formula & case & theory & remark & result \\
\hline
gaseous RuO(PhEt) & PhEt: ethylbenzene & ωB97X-D3(BJ) & - & dipole moment 5.25 D \\
gaseous Ru(NHSi(NH2)3)(dmpd) & dmpd: 2,4-dimethylpentadienyl & ωB97X-D3(BJ) & - & dipole moment 2.82 D \\
gaseous VCl3(SH) & name: trichloro(sulfanyl)vanadium & ωB97M-V without VV10//ωB97X-D3(BJ) & - & dipole moment 1.41 D \\
gaseous ZnEt2(NCMe) & NCMe: acetonitrile & PBE0-D3(BJ) & - & dipole moment 5.71 D; HOMO level -5.86 eV; calculated ΔE$_{HOMO}$-LUMO 5.26 eV; E$_{ZPE}$ 458.5 kJ/mol; S°_298 507 J/(mol K); harmonic vibrational frequency of the most intense IR band 3016 1/cm \\
an isolated pair of neutral Sr and Cs atoms & lowest electronic state found, positive if the Cs end is positive & scalar-relativistic r2SCAN & - & μ at 3.75 Å separation 6.41 D; μ at 4 Å separation 2.76 D; μ at 4.4 Å separation 3.29 D \\
gaseous AuMe(vtms) & vtms: vinyltrimethylsilane & PBE0-D3(BJ) & - & dipole moment 3.16 D; HOMO level -6.65 eV; calculated ΔE$_{HOMO}$-LUMO 5.35 eV; E$_{ZPE}$ 500.5 kJ/mol; S°_298 501 J/(mol K); harmonic vibrational frequency of the most intense IR band 870 1/cm \\
gaseous InF & name: indium monofluoride & ωB97M-V without VV10//ωB97X-D3(BJ) & - & dipole moment 3.27 D \\
gaseous PtO2 & - & PBE0-D3(BJ) & - & electric dipole moment 0.00 D; HOMO energy -8.91 eV; calculated E$_{LUMO}$ − E$_{HOMO}$ 4.02 eV; ZPVE 14.2 kJ/mol; absolute entropy at 298 K and standard pressure 262 J/(mol K) \\
gaseous CoCpI & - & ωB97X-D3(BJ) & - & dipole moment 3.70 D \\
gaseous N2O & - & ωB97X-D3(BJ) & - & dipole moment 0.16 D \\
gaseous TiCl4(NMe3) & - & PBE0-D3(BJ) & - & dipole moment 5.31 D; HOMO level -8.48 eV; calculated ΔE$_{HOMO}$-LUMO 5.22 eV; E$_{ZPE}$ 341.3 kJ/mol; S°_298 465 J/(mol K); harmonic vibrational frequency of the most intense IR band 473 1/cm \\
gaseous RuH(N(SiH3)2)(chd)(CO)2 & chd: 1,3-cyclohexadiene & ωB97X-D3(BJ) & a species has a lower, rearranged form & dipole moment 3.13 D \\